Simulation summary

According to MACE-MPA-0 (machine-learned potential), tetragonal YLuNBi (P4/nmm, No. 129) has a formation energy referenced to the P4/nmm phases of Y2NBi and Lu2NBi of 35.20 meV per atom.